r2SCAN ΔSCF on r2SCAN+rVV10 geometries run on α-cristobalite SiO₂(101) with 4.9 Q³ silanols/nm², C atom (in a molecule with no bond to the surface; bonded to 3 H and Si; one of 3 alike) of intact adsorbed SiMe3(OEt), 0.61 nm⁻² coverage (remark: its lab check passed, but had no case like this) finished: C 1s binding energy (referenced to the vacuum level of the adsorbate-free surface, calibrated to one measured line) = 289.69 eV